Computed values

Task: estimate the PBEsol result for the point defect V_Hf⁰ (next to 3 C and 1 N) in Hf2CN [R3m, no. 160] (28-atom cell).
Answer: density of states within about 0.4 eV of the Fermi level 0.242 states/eV per atom